Compound & Space group & Case & Method & Formation energy E$_{f}$ [eV] \\
\hline
pyrite-type PtP2 & Pa-3 & neutral Li interstitial, 24-atom cell, Pt-rich & PET-OMat-S (machine-learned potential) & 1.00 \\
TaTiBa$_{2}$O$_{6}$ & No. 123 & $\mathrm{H_{i}}^{0}$ defect, supercell size: 30 atoms, reference: pure elements & MACE-MPA-0 (machine-learned potential) & 1.81 \\